Computed values

compound  space group  system  method  remark  result  observed
amorphous form of InGaZnO<sub>4</sub>  -  In atom (with a share of the trapped electrons; neighbours O at 2.09, 2.21, 2.28 and 2.36 Å; nearest metal Zn at 2.52 Å; 2.92 Å from the defect) at interstitial H (charge -1; as a hydroxyl; nearest metals Zn at 2.6 Å, Ga at 2.7 Å, In at 2.7 Å, Zn at 2.8 Å and Ga at 2.8 Å)  HSE06 on r²SCAN geometries  such values missed their lab check, which had only other elements; a learned potential made the glass; metals trap two of the electrons, and in HSE06 such forms are almost never as stable as charge +1  nuclear quadrupole interaction constant C_Q(¹¹⁵In) -379 MHz; EFG asymmetry parameter η 0.33  -
rock-salt zirconium monoarsenide  -  r2SCAN structure  r²SCAN + spin-orbit coupling  the lattice has imaginary phonons at 295 K in one or more functionals  specific Sharvin conductance, (001) plane 0.638 ×10¹⁵ S/m²; specific Sharvin conductance, (110) plane 0.731 ×10¹⁵ S/m²; specific Sharvin conductance, (111) plane 0.776 ×10¹⁵ S/m²  -
C15 LaRh2  Fd-3m  -  DFT (r2SCAN)  -  a 7.652 angstrom  a = 7.64 Å (C15 Cu2Mg type)
nickel monosilicide  #62  MnP-type structure, axes b < a < c, in tension along [011], other stresses relaxed  DFT (r2SCAN)  the structure may change to another form before the highest stress  smallest Christoffel matrix eigenvalue ρv² over all directions at 18.8% tensile strain 19.9 GPa  -
Pd2PbBi  Cm  r2SCAN structure, axes c < a < b  DFT (r2SCAN)  -  mean Fermi velocity v<sub>F</sub> 6.70 ×10⁵ m/s  -
B1 zirconium(III) nitride  -  H at an interstitial site (H<sub>i</sub>), in the lowest form on its migration path  DFT (PBEsol)  not checked against measurements  trace of the relaxation volume tensor 2.7 Å3  -
bare AlN(10-10)  -  band of the antisymmetric C-H stretch of CH3 bonded to N (4 modes per cell) at the reacting site after the step SiMe3(NMe2) → SiMe3* + NMe2*, 0.9 nm² cell  rev-vdW-DF2  not checked against measurements; the product may have lower forms  per-cell infrared absorption intensity for light polarized normal to the surface 88 km/mol  -
W in place of Hf at the 180° domain wall on (010) in polar orthorhombic (Pca21) HfO2  -  with the tetragonal pattern kept and the polar layers in register, charge +2, defect at (0, 0, 0) of the non-polar parent's cell, one defect per 53 Å² of wall, wall moving with oxygen staying in its cation tetrahedron  PBEsol on r²SCAN+rVV10 geometries  not checked against measurements  clean-wall barrier for an equal wall area 0.234 eV  -
supported Cu_4 cluster on bare InP(110)  -  lowest form found, unreacted with the surface  rev-vdW-DF2  the same calculation in r2SCAN+rVV10 missed its lab check; an atom lies within the surface; includes the cost of raising sunken adatoms to the surface; rests on an intact structure that is metastable against reacting with the surface  energy gain per atom on clustering of isolated adatoms (positive if clustering is favourable) 0.59 eV  -
LuNi2 Laves phase  Fd-3m  r2SCAN structure  r²SCAN + spin-orbit coupling + Boltzmann transport with a constant mean free path  the same calculation in r2SCAN missed its lab check  ordinary low-field Hall coefficient R<sub>H</sub> at 295 K (negative for electrons) 0.969 ×10⁻¹⁰ m³/C  -
Al2O3 on In-terminated InAs(001)  -  model's 11 In atoms bonded to two As and two O in the InAs in a stack  PBEsol on HSE06 geometries  atoms' shifts narrowly missed their lab check; one small model of the interface  ⟨ΔE<sub>B</sub>⟩ of In 3d (initial state, zero at the mean line inside the InAs) -0.29 eV; lower end of the range of initial-state In 3d binding energy shifts from the average line inside the InAs -0.84 eV; maximum In 3d BE shift in the initial-state approximation, referenced to the mean BE inside the InAs 0.15 eV  -
sinoite (disilicon dinitride oxide)  -  F at the O position (F<sub>O</sub>), in its lowest form at each charge  hybrid DFT (HSE06)  not checked against measurements  change in defect formation energy at -1.5% volumetric strain under hydrostatic deformation, charge state -1, Fermi level at the VBM -40 meV; change in defect formation energy at +1.5% volumetric strain under hydrostatic deformation, charge state -1, Fermi level at the VBM 58 meV; formation energy at -2% (001) biaxial strain relative to the unstrained crystal, charge state -1, Fermi level at the valence band maximum -183 meV; formation energy at +2% (001) biaxial strain relative to the unstrained crystal, charge state -1, Fermi level at the valence band maximum 256 meV; change in defect formation energy at -1% strain under uniaxial stress along [100], charge state -1, Fermi level at the VBM -86 meV; change in defect formation energy at +1% strain under uniaxial stress along [100], charge state -1, Fermi level at the VBM 77 meV  -
amorphous In-Ga-Zn oxide (In:Ga:Zn = 1:3:2)  -  O atom (bonded to 2 Ga and 1 Zn; 3.19 Å from the defect) at interstitial H (charge -1; as a hydroxyl; nearest metals Zn at 2.4 Å, In at 2.7 Å, Ga at 2.7 Å, Zn at 2.7 Å and In at 2.8 Å)  DFT (r2SCAN)  such values missed their lab check; a learned potential made the glass; metals trap two of the electrons, and in HSE06 such forms are almost never as stable as charge +1; includes a lasting rearrangement of the glass; the sign means little, as η is near 1  oxygen-17 quadrupolar coupling C_Q -3.85 MHz; EFG asymmetry parameter η 0.93  -
cation-deficient wurtzite Zn<sub>0.67</sub>Mg<sub>0.33</sub>O with 2.08% of cation sites vacant to compensate Ce on 2.08% of cation sites  -  stress-free, one quasi-random Zn30Mg16CeO48 cell, single domain  hybrid DFT (HSE06)  not checked against measurements  piezoelectric coefficient e<sub>33</sub> 1.35 C/m²; piezoelectric coefficient e<sub>31</sub> -0.47 C/m²; piezoelectric coefficient e<sub>15</sub> -0.37 C/m²; e31,f piezoelectric coefficient of a substrate-clamped film -1.12 C/m²  -
Si(100)-(2×1), with one NH2 and one H on each dimer, and every NH2 on the same side of the row  -  reaction N-H* + SiMe3(NMe2) → N-SiMe3* + HNMe2 (SiMe3(NMe2) = (dimethylamino)trimethylsilane), 1.18 nm² cell, gas at 10 Pa  transition-state theory on r²SCAN+rVV10  this method missed its lab check on sticking probabilities  Arrhenius activation energy at 250 °C, relative to the adsorbed state 1.24 eV; log10 A (s⁻¹), reaction from the adsorbed state, 250 °C 10.6; decadic logarithm of the rate coefficient in s⁻¹ for reaction out of the adsorbed state at 250 °C -1.4; log10 of the backward rate constant (s⁻¹) at 250 °C -2.9; log10 of the reactive uptake coefficient at 250 °C -14.4  -
pristine Ru(0001) compared to a-SiO<sub>2</sub> with a surface OH density of 4.1 per nm²  -  initial uptake of bis(2,4-dimethylpentadienyl)ruthenium after the inhibitor bis(dimethylamino)dimethylsilane (100 Pa; a full layer wherever it stays), precursor at 10 Pa  transition-state theory on r²SCAN+rVV10 (no better than guessing on published processes)  this method missed its lab check on sticking probabilities; first steps on ideal surfaces, not a film's selectivity; one patch of a glass that a learned potential made; the slab has a lower form; this approach missed its lab check on selectivity; uptake on Ru(0001) may be too high; uptake on SiO2 is rough  log10 of the uptake rate ratio of Ru(0001) to SiO<sub>2</sub> at 150 °C -2.7; log10 of the uptake rate ratio of Ru(0001) to SiO<sub>2</sub> at 250 °C -2.7; log10 of the uptake rate ratio of Ru(0001) to SiO<sub>2</sub> at 350 °C -2.5  -